## intermetallic Sc6Pt2In (Immm, #71)
r2SCAN results
CIELAB lightness L*: 77
a* (CIELAB colour): 2
colour coordinate b*: 7
CIELAB chroma C*: 7

## yttrium cobalt nickel carbide (Y2CoNiC) (P4/mmm, #123)
r2SCAN results
CIELAB lightness L*: 74
a* (CIELAB colour): 0.00
colour coordinate b*: 2
CIELAB chroma C*: 2

## intermetallic TiV4Mo3 (P4/mmm, #123)
r2SCAN results
CIELAB lightness L*: 81
a* (CIELAB colour): -1
colour coordinate b*: 2
CIELAB chroma C*: 3

## intermetallic Co3IrGa4 (I4/mmm, #139)
r2SCAN results
CIELAB lightness L*: 75
a* (CIELAB colour): -1
colour coordinate b*: 5
CIELAB chroma C*: 5